DFT results

rev-vdW-DF2 predicts that the band of the O-H stretch of hydrogen-bonded OH bonded to Mo (one mode per cell) at the reacting site after the step O-MoCl3(OH)* + H2O → O-MoCl2(OH)2* + HCl (earlier: MoCl5 binds at O-H and loses Cl as HCl, then H2O replaces the grafted group's Cl with OH, releasing HCl) on (101)-oriented alpha-cristobalite SiO2 with 4.9 Q3 Si-OH surface sites per nm² (A_cell = 1.6 nm²) (remark: the product may have lower forms) has an average length of the bonds undergoing the stretching vibration of 1.010 angstrom.